formula, case, method, remark, "core-level Si 2p3/2 binding energy (from the vacuum level of the adsorbate-free surface, calibrated to one measured line) [eV]", core-level Si 2p3/2 binding-energy shift (relative to the substrate's own line) [eV]
bare 4H-SiC(11-20), "surface Si atom (bonded to 3 C, and to S of the adsorbate; 0.1 Å above the adsorbate-free surface's top heavy atom) beside reacted EtSH (split into C2H5S (on Si) and H (on C)), coverage 0.93 per nm²", HSE06 ΔSCF on r2SCAN+rVV10 geometries, "its lab check passed, but had no case like this; other products may be lower", 105.48, -0.09